Computed values

| Formula | Space group | Case | Method | Result |
|---|---|---|---|---|
| MnAlSi | I4mm | - | optPBE-vdW | bulk modulus K 163 GPa |
| Zr4N3 | I4/mmm | (100)-oriented surface, thickness t = 9.1 Å | r2SCAN+D3(BJ) | surface energy σ 1.94 J/m² |